Simulation summary

InTaS2Se2 (Pm), +0.5% biaxial strain in the (100) plane | PET-MAD-S 1.6+D3(BJ) (machine-learned potential) (remark: without LO-TO splitting) | top zone-centre optical mode 333 cm^-1
ordered WS0.25Se1.75 (Pm), (001)-plane biaxial strain: +1% | HSE06@PBE | theoretical band-gap energy 1.25 eV